First-principles data

formula & space group & system & functional & remark & V/N [Å³ per atom] \\
\hline
SrCa$_2$O$_3$ & P$\bar{3}$m1 & at 3 GPa & DFT-LDA & - & 13.7 \\
BaCdAg$_2$Zn & F222 & - & DFT (PBEsol) & doubtful: it relaxed to a cell whose proportions differ from the given one's by over 8% & 24.1 \\